DFT results

LAK on r²SCAN geometries predicts that an O atom (bonded to 2 In and 1 Ga; 3.00 Å from the defect) at an O vacancy (charge 0; the missing O was bonded to 1 In and 1 Ga; nearest metals In at 1.6 Å, Ga at 1.6 Å, In at 3.2 Å, Zn at 3.6 Å and Ga at 3.8 Å) in amorphous InGaZnO4 of low density (4.75 g/cm³) (remark: such values missed their lab check; a learned potential made the glass) has a ¹⁷O quadrupole coupling C_Q (eQV_zz/h) of -3.97 MHz.